Relaxed structures from a DFT study of the step Ge2H6(g) → GeH3* + GeH3* (at an adatom and the nearest rest atom (bare Si and bare Si)) on clean Si(111)-2×2 with adatoms

They can include metastable forms, forms that only their symmetry keeps from distorting, and reference structures, such as a clean host or a free molecule. Many lattices were held, and may come from another functional. Learned potentials proposed many of the starting structures, and made any amorphous part.

A slab (2 Ge, 18 H and 99 Si atoms), relaxed in r2SCAN+rVV10 with the first 36 atoms held:
119
Lattice="13.3149 0 0 6.6575 11.5311 0 0 0 26" pbc="T T F"
H 0 0 4.75
H 6.657 0 4.75
H 3.329 1.922 4.75
H 9.986 1.922 4.75
H 6.658 3.844 4.75
H 13.315 3.844 4.75
H 3.329 5.766 4.75
H 9.986 5.766 4.75
H 6.657 7.687 4.75
H 13.315 7.687 4.75
H 9.986 9.609 4.75
H 16.644 9.609 4.75
Si 0 0 6.24
Si 6.657 0 6.24
Si 3.329 1.922 6.24
Si 9.986 1.922 6.24
Si 6.658 3.844 6.24
Si 13.315 3.844 6.24
Si 3.329 5.766 6.24
Si 9.986 5.766 6.24
Si 6.657 7.687 6.24
Si 13.315 7.687 6.24
Si 9.986 9.609 6.24
Si 16.644 9.609 6.24
Si 2.219 0 7.025
Si 8.877 0 7.025
Si 5.548 1.922 7.025
Si 12.205 1.922 7.025
Si 2.219 3.844 7.025
Si 8.877 3.844 7.025
Si 5.548 5.766 7.025
Si 12.205 5.766 7.025
Si 8.877 7.687 7.025
Si 15.534 7.687 7.025
Si 5.548 9.609 7.025
Si 12.205 9.609 7.025
Si 5.543 1.922 9.332
Si 12.208 5.769 9.334
Si 5.55 9.605 9.334
Si 2.213 0.005 9.388
Si 12.207 1.922 9.384
Si 8.876 3.849 9.384
Si 15.528 3.838 9.387
Si 5.556 5.768 9.387
Si 8.875 7.684 9.388
Si 15.531 7.691 9.388
Si 12.213 9.607 9.387
Si 15.534 11.524 9.384
Si 4.45 0.019 10.139
Si 7.734 1.921 10.126
Si 4.45 3.825 10.137
Si 11.114 3.874 10.137
Si 14.4 5.765 10.149
Si 4.45 7.708 10.149
Si 11.109 7.666 10.148
Si 7.742 9.609 10.149
Si 17.772 11.5 10.138
Si 14.419 1.921 10.203
Si 7.77 5.766 10.202
Si 14.427 9.608 10.203
Si 4.48 0.056 12.493
Si 7.711 1.922 12.463
Si 4.48 3.788 12.491
Si 11.131 3.904 12.478
Si 14.344 5.757 12.506
Si 11.131 7.613 12.505
Si 17.787 7.761 12.506
Si 7.686 9.618 12.506
Si 17.788 11.469 12.479
Si 14.403 1.922 12.576
Si 7.778 5.778 12.575
Si 14.435 9.598 12.576
Si 9.993 1.921 12.904
Si 16.642 5.77 12.926
Si 9.984 9.604 12.927
Si 13.307 0.01 13.419
Si 3.311 1.922 13.354
Si 13.308 3.834 13.418
Si 6.678 3.853 13.365
Si 9.982 5.755 13.416
Si 6.66 7.682 13.406
Si 13.318 7.693 13.406
Si 16.638 9.62 13.418
Si 13.335 11.523 13.368
Si 9.987 1.924 15.14
Si 16.631 5.779 15.203
Si 9.972 9.602 15.204
Si 3.342 1.924 15.746
Si 6.688 0.022 15.762
Si 6.686 3.825 15.758
Si 13.202 3.939 15.825
Si 10.121 5.738 15.822
Si 13.241 7.554 15.812
Si 6.585 7.823 15.812
Si 16.778 9.641 15.825
Si 19.858 11.438 15.826
Si 15.551 3.966 16.333
Si 5.428 5.783 16.33
Si 15.589 7.613 16.319
Si 8.932 7.764 16.321
Si 12.085 9.593 16.331
Si 8.892 11.412 16.333
Si 9.011 0.178 16.39
Si 11.993 1.923 16.384
Si 9.009 3.671 16.385
Si 5.552 1.924 16.497
Si 12.2 5.762 16.919
Si 18.857 9.614 16.92
Si 16.637 5.775 17.612
Si 9.979 9.601 17.612
Si 9.99 1.928 17.826
Ge 5.598 1.941 18.875
H 6.323 0.698 19.4
H 6.339 3.182 19.38
H 4.179 1.954 19.452
Ge 10.036 1.938 20.214
H 10.781 0.701 20.716
H 10.759 3.19 20.712
H 8.62 1.924 20.791

A slab (2 Ge, 18 H and 99 Si atoms), relaxed in rev-vdW-DF2 with the first 36 atoms held:
119
Lattice="13.3149 0 0 6.6575 11.5311 0 0 0 26" pbc="T T F"
H 0 0 4.75
H 6.657 0 4.75
H 3.329 1.922 4.75
H 9.986 1.922 4.75
H 6.658 3.844 4.75
H 13.315 3.844 4.75
H 3.329 5.766 4.75
H 9.986 5.766 4.75
H 6.657 7.687 4.75
H 13.315 7.687 4.75
H 9.986 9.609 4.75
H 16.644 9.609 4.75
Si 0 0 6.24
Si 6.657 0 6.24
Si 3.329 1.922 6.24
Si 9.986 1.922 6.24
Si 6.658 3.844 6.24
Si 13.315 3.844 6.24
Si 3.329 5.766 6.24
Si 9.986 5.766 6.24
Si 6.657 7.687 6.24
Si 13.315 7.687 6.24
Si 9.986 9.609 6.24
Si 16.644 9.609 6.24
Si 2.219 0 7.025
Si 8.877 0 7.025
Si 5.548 1.922 7.025
Si 12.205 1.922 7.025
Si 2.219 3.844 7.025
Si 8.877 3.844 7.025
Si 5.548 5.766 7.025
Si 12.205 5.766 7.025
Si 8.877 7.687 7.025
Si 15.534 7.687 7.025
Si 5.548 9.609 7.025
Si 12.205 9.609 7.025
Si 5.542 1.922 9.34
Si 12.209 5.771 9.341
Si 5.551 9.604 9.341
Si 2.212 0.006 9.398
Si 12.207 1.922 9.394
Si 15.528 3.838 9.398
Si 8.877 3.85 9.395
Si 5.556 5.768 9.398
Si 8.875 7.684 9.398
Si 15.532 7.691 9.398
Si 12.214 9.607 9.398
Si 15.534 11.525 9.395
Si 7.732 1.922 10.144
Si 4.449 0.019 10.158
Si 14.418 1.922 10.224
Si 4.45 3.825 10.158
Si 11.116 3.877 10.155
Si 7.77 5.767 10.224
Si 14.4 5.765 10.169
Si 4.451 7.709 10.168
Si 11.109 7.666 10.168
Si 7.742 9.609 10.169
Si 14.428 9.608 10.225
Si 17.773 11.498 10.155
Si 4.482 0.06 12.522
Si 7.705 1.923 12.49
Si 4.483 3.785 12.521
Si 11.134 3.911 12.504
Si 14.337 5.757 12.536
Si 11.133 7.608 12.535
Si 17.789 7.768 12.535
Si 7.68 9.618 12.536
Si 17.791 11.464 12.504
Si 14.4 1.923 12.608
Si 7.778 5.78 12.609
Si 14.436 9.598 12.609
Si 9.993 1.922 12.919
Si 16.641 5.772 12.947
Si 9.984 9.604 12.949
Si 3.308 1.923 13.394
Si 6.68 3.853 13.41
Si 13.336 11.524 13.411
Si 13.306 0.01 13.464
Si 13.305 3.835 13.465
Si 9.982 5.754 13.462
Si 6.659 7.683 13.452
Si 13.318 7.693 13.452
Si 16.639 9.623 13.464
Si 9.987 1.925 15.166
Si 16.628 5.782 15.242
Si 9.97 9.602 15.244
Si 6.69 0.021 15.813
Si 3.338 1.926 15.791
Si 6.689 3.826 15.812
Si 13.193 3.948 15.88
Si 10.132 5.737 15.877
Si 13.233 7.543 15.865
Si 6.578 7.835 15.865
Si 16.789 9.644 15.878
Si 19.849 11.43 15.879
Si 9.015 0.179 16.439
Si 11.993 1.923 16.431
Si 9.014 3.669 16.438
Si 15.545 3.968 16.382
Si 5.428 5.786 16.38
Si 15.585 7.619 16.366
Si 8.928 7.76 16.368
Si 12.085 9.591 16.381
Si 8.886 11.413 16.383
Si 5.548 1.923 16.558
Si 12.199 5.763 17.027
Si 18.857 9.614 17.027
Si 16.633 5.78 17.693
Si 9.976 9.6 17.695
Si 9.996 1.924 17.897
Ge 5.563 1.93 18.953
H 6.287 0.675 19.487
H 4.124 1.942 19.513
H 6.304 3.179 19.477
Ge 10.057 1.92 20.298
H 10.813 0.67 20.794
H 10.79 3.18 20.801
H 8.635 1.905 20.892

A slab (2 Ge, 18 H and 99 Si atoms), relaxed in PBEsol with the first 36 atoms held:
119
Lattice="13.3149 0 0 6.6575 11.5311 0 0 0 26" pbc="T T F"
H 0 0 4.75
H 6.657 0 4.75
H 3.329 1.922 4.75
H 9.986 1.922 4.75
H 6.658 3.844 4.75
H 13.315 3.844 4.75
H 3.329 5.766 4.75
H 9.986 5.766 4.75
H 6.657 7.687 4.75
H 13.315 7.687 4.75
H 9.986 9.609 4.75
H 16.644 9.609 4.75
Si 0 0 6.24
Si 6.657 0 6.24
Si 3.329 1.922 6.24
Si 9.986 1.922 6.24
Si 6.658 3.844 6.24
Si 13.315 3.844 6.24
Si 3.329 5.766 6.24
Si 9.986 5.766 6.24
Si 6.657 7.687 6.24
Si 13.315 7.687 6.24
Si 9.986 9.609 6.24
Si 16.644 9.609 6.24
Si 2.219 0 7.025
Si 8.877 0 7.025
Si 5.548 1.922 7.025
Si 12.205 1.922 7.025
Si 2.219 3.844 7.025
Si 8.877 3.844 7.025
Si 5.548 5.766 7.025
Si 12.205 5.766 7.025
Si 8.877 7.687 7.025
Si 15.534 7.687 7.025
Si 5.548 9.609 7.025
Si 12.205 9.609 7.025
Si 5.543 1.922 9.33
Si 12.209 5.77 9.331
Si 5.551 9.604 9.332
Si 2.213 0.005 9.389
Si 12.207 1.922 9.386
Si 8.877 3.85 9.385
Si 15.528 3.838 9.389
Si 5.556 5.768 9.388
Si 8.875 7.684 9.389
Si 15.532 7.691 9.389
Si 12.213 9.607 9.388
Si 15.535 11.525 9.386
Si 4.45 0.02 10.14
Si 7.732 1.922 10.126
Si 4.451 3.824 10.139
Si 11.116 3.877 10.137
Si 11.109 7.665 10.149
Si 17.773 11.498 10.137
Si 14.419 1.922 10.205
Si 7.77 5.766 10.205
Si 14.4 5.765 10.151
Si 4.451 7.709 10.15
Si 7.741 9.609 10.151
Si 14.428 9.608 10.205
Si 4.485 0.063 12.496
Si 7.702 1.923 12.465
Si 4.485 3.782 12.495
Si 11.137 3.914 12.478
Si 14.335 5.757 12.51
Si 11.136 7.604 12.508
Si 17.791 7.771 12.509
Si 7.676 9.618 12.509
Si 17.794 11.461 12.478
Si 14.403 1.923 12.579
Si 7.778 5.778 12.579
Si 14.435 9.598 12.579
Si 9.994 1.922 12.859
Si 16.641 5.771 12.891
Si 9.984 9.603 12.889
Si 13.308 0.013 13.431
Si 3.308 1.923 13.364
Si 13.309 3.832 13.431
Si 6.68 3.854 13.379
Si 9.979 5.753 13.428
Si 6.661 7.68 13.417
Si 13.32 7.696 13.417
Si 16.636 9.622 13.43
Si 13.337 11.522 13.38
Si 9.988 1.924 15.103
Si 16.629 5.782 15.176
Si 9.97 9.6 15.175
Si 6.691 0.02 15.771
Si 3.339 1.924 15.753
Si 6.689 3.825 15.77
Si 13.194 3.947 15.831
Si 10.132 5.737 15.828
Si 13.236 7.543 15.817
Si 6.58 7.833 15.817
Si 16.789 9.642 15.83
Si 19.849 11.429 15.831
Si 15.547 3.973 16.319
Si 5.423 5.787 16.317
Si 15.589 7.614 16.304
Si 8.932 7.763 16.303
Si 12.08 9.588 16.316
Si 8.888 11.404 16.318
Si 9.02 0.183 16.375
Si 11.988 1.922 16.369
Si 9.019 3.665 16.374
Si 5.55 1.922 16.514
Si 12.2 5.762 16.958
Si 18.858 9.612 16.958
Si 16.633 5.78 17.607
Si 9.976 9.596 17.606
Si 9.996 1.924 17.819
Ge 5.585 1.931 18.895
H 6.313 0.681 19.418
H 6.329 3.177 19.405
H 4.157 1.943 19.464
Ge 10.031 1.92 20.206
H 10.773 0.673 20.712
H 10.753 3.176 20.718
H 8.6 1.907 20.769
